Computed values

## hexagonal CsLuS2(11-20) surface (P63/mmc, #194), thickness t = 9.9 Å
rSCAN results
ionization energy: 4.18 eV